CH₃NCN adsorbed on the (111) facet of CoSi₂ with Si as the terminating layer / rev-vdW-DF2 (remark: this method missed its lab check) / formation energy w.r.t. CH₄(g) + NH₃(g) + H₂(g) 3.14 eV
IrF on CO-precovered Ir(111) (3.9 CO/nm²), 1.03 nm² surface supercell / r²SCAN+rVV10//rev-vdW-DF2 (remark: the same calculation in rev-vdW-DF2 missed its lab check on clean surfaces) / E_f [reference phases: Ir(s), HF(g), H₂(g)] 1.04 eV / adsorption energy penalty vs. the clean surface (positive = weaker binding) 0.39 eV
Ru(cyclo[C(CHCH₃)CHCHCHCHCH])(CH₂CHCHCH₂) surface species on (101̄1)-oriented ruthenium / RPBE//rev-vdW-DF2 (remark: the same calculation in rev-vdW-DF2 missed its lab check; a bond is so stretched that an adsorbate may be little more than its pieces) / E_f [reference phases: Ru(s), CH₄(g), H₂(g)] 12.79 eV
CH2OH adsorbed on Mo(110) precovered with 4.5 N(CH3)2 per nm², 1.12 nm² cell / optB88-vdW//rev-vdW-DF2 (remark: the same calculation in rev-vdW-DF2 missed its lab check on clean surfaces; the layer rearranges into a higher form than its reference, and a lower one may exist) / formation energy w.r.t. CH₄(g) + H₂O(g) + H₂(g) 1.10 eV / adsorption energy penalty vs. the clean surface (positive = weaker binding) 0.61 eV
substitutional fluorine impurity (F_O) in amorphous InGaZnO₄ prepared by melt quenching at 3 K/ps, host O site with Ga/Zn/Zn/In neighbours originally at 1.85/1.97/2.14/2.21 Å, EF at CB minimum, w.r.t. ½F₂ and ½O₂ / HSE06 (relaxed in HSE06) (remark: a learned potential made the glass; not checked against measurements; one site in one model) / defect formation energy E^f[X^q] for q = +1 -0.60 eV
P2 adsorbed on Rh(111) / RPBE//rev-vdW-DF2 (remark: the same calculation in rev-vdW-DF2 missed its lab check; a pose with a barely broken bond is lower; some starts fell apart, so it may be short-lived) / formation energy (reference species: PH₃(g), H₂(g)) -2.68 eV
AlCp adsorbed on Al/Sc-terminated Al3Sc(111) / RPBE//rev-vdW-DF2 (remark: the same calculation in rev-vdW-DF2 missed its lab check) / formation energy (against AlCp(g)) -1.24 eV / E_f [reference phases: Al(s), CH₄(g), H₂(g)] 5.98 eV
PtCl₂(CO)(ads) on PtSi(011) (b < a < c setting) with outermost Si layer / RPBE//rev-vdW-DF2 (remark: the same calculation in rev-vdW-DF2 missed its lab check) / formation energy (reference states: Pt(s), CH₄(g), H₂O(g), HCl(g), H₂(g)) 0.52 eV